First-principles data

compound & symmetry & case & method & surface energy γ [J m⁻²] \\
\hline
Ca2 Mg4 Zn1(0001) surface & R-3m & 22.2 Å thick layer & vdW-DF2 & 0.41 \\